Calculated properties

formula; space group; system; functional; remark; result
sodium hexafluorotitanate (Na2TiF6); P-62m; lattice parameters set to Na2ZrF6 values; DFT-HSE06; -; calculated lowest direct bandgap 5.919 eV
TiNiPd2; P4/mmm; -; DFT-HSE06; -; "C13 151.8 GPa; C33 295.6 GPa; C44 114.8 GPa; Poisson's ratio (Voigt–Reuss–Hill average) 0.291; aggregate compressional wave velocity VP 5.837 km/s; S-wave velocity of the polycrystalline material 3.171 km/s"
CuHg2TlTe4; Cm; -; mBEEF; -; calculated band gap 0.0 eV
CdHg2Zn2S5; R3m; -; BLYP; -; calculated lowest direct bandgap 0.457 eV
Ta6IrPd; I4/mmm; -; DFT-PBEsol; -; "D(E) averaged from about 0.2 eV below to about 0.2 eV above EF 0.870 states/eV per atom; Voigt–Reuss–Hill shear modulus 63.26 GPa; modulus of elasticity (Hill average) 174.1 GPa; C11 353.1 GPa; C12 177.6 GPa; C13 182.6 GPa"
Cu2TlInSe4; I-4; -; optB88-vdW; doubtful: it includes the strain energy of another functional's geometry; E_f -0.3 eV atom⁻¹
fluorite-type cobalt disilicide; -; [110], [001] shear strain component = +6.75%; DFT-HSE06; -; lowest zone-centre optic mode frequency (negative when imaginary) 319.1 cm^-1
TaNi5; Cmmm; biaxial ε∥ = -0.75%, (001) plane; DFT-r2SCAN; -; "unit-cell parameter a 3.569 angstrom; lattice parameter b 10.52 angstrom; cell length c 3.647 angstrom; theoretical density 11.50 g/cc; average nearest-neighbour interatomic distance 2.484 angstrom; shortest Ta–neighbor distance in the first coordination shell 2.508 angstrom"
MgSc2Au; P4/mmm; -; DFT-PBEsol; -; "orientation-averaged ρλ product 12.40 10⁻¹⁶ Ω m²; ρ0λ within the basal plane 10.69 10⁻¹⁶ Ω m²; product of resistivity and electron mean free path along the c direction 18.28 10⁻¹⁶ Ω m²; Poisson's ratio (Voigt–Reuss–Hill average) 0.285; aggregate compressional wave velocity VP 4.357 km/s; S-wave velocity of the polycrystalline material 2.390 km/s"
Na3TeO3F3; R3; at 12 GPa; DFT-PBEsol; -; volume 11 Å3/atom
Mg2CdS3; Cc; -; DFT-r2SCAN; -; "lowest zone-centre optic mode frequency (negative when imaginary) 55.58 cm^-1; average ε∞ 4.245; direction-averaged n(0) 2.060"
Li2Al2S3Se; C2; -; PET-OMat-S+D3(BJ) (machine-learned potential); -; "Voigt–Reuss–Hill shear modulus 22.24 GPa; modulus of elasticity (Hill average) 57.95 GPa; maximum phonon frequency at Γ (simulation cell) 435.9 cm^-1; Poisson's ratio (Voigt–Reuss–Hill average) 0.303; aggregate compressional wave velocity VP 5.572 km/s; S-wave velocity of the polycrystalline material 2.965 km/s"